First-principles data

## triclinic BaAg$_{2}$GeSe$_{3}$S (P1, No. 1), mobile holes (h⁺)
HSE06 + spin-orbit coupling results
Seebeck coefficient α for a doping density of 1e+18/cm³ at 900 K: 518 μV/K
Seebeck coefficient α for a doping density of 1e+19/cm³ at 900 K: 324 μV/K
Seebeck coefficient α for a doping density of 1e+20/cm³ at 900 K: 146 μV/K

## rhombohedral Al$_{2}$(CN$_{2}$)$_{3}$ (R$\bar{3}$c, No. 167), conduction electrons
HSE06 + spin-orbit coupling results
Seebeck coefficient α for a doping density of 1e+18/cm³ at 900 K: -638 μV/K
Seebeck coefficient α for a doping density of 1e+19/cm³ at 900 K: -440 μV/K
Seebeck coefficient α for a doping density of 1e+20/cm³ at 900 K: -249 μV/K
Seebeck coefficient α for a doping density of 1e+21/cm³ at 900 K: -102 μV/K

## monoclinic YSbS$_{3}$ (P2$_{1}$/m, No. 11), conduction electrons
HSE06 + spin-orbit coupling results
Seebeck coefficient α for a doping density of 1e+18/cm³ at 900 K: -673 μV/K
Seebeck coefficient α for a doping density of 1e+19/cm³ at 900 K: -476 μV/K
Seebeck coefficient α for a doping density of 1e+20/cm³ at 900 K: -278 μV/K
Seebeck coefficient α for a doping density of 1e+21/cm³ at 900 K: -76 μV/K

## alpha-Ga2O3 (R-3c), holes
r2SCAN + spin-orbit coupling results
Seebeck coefficient α for a doping density of 1e+18/cm³ at 900 K: 881 μV/K
Seebeck coefficient α for a doping density of 1e+19/cm³ at 900 K: 683 μV/K
Seebeck coefficient α for a doping density of 1e+20/cm³ at 900 K: 485 μV/K
Seebeck coefficient α for a doping density of 1e+21/cm³ at 900 K: 290 μV/K